Simulation summary

Compound & Symmetry & Case & Theory & Result \\
\hline
Au3Hf2Pd & P4mm, No. 99 & - & MACE-MPA-0 (machine-learned potential) & formation energy from the elements -0.68 eV atom⁻¹ \\
O3SrTc & - & slab cut parallel to the (110) plane, ca. 10 Å thick, in the ordered crystal's own setting, outermost O sites occupied by S & HSE06 & electron affinity (EA) 3.68 eV \\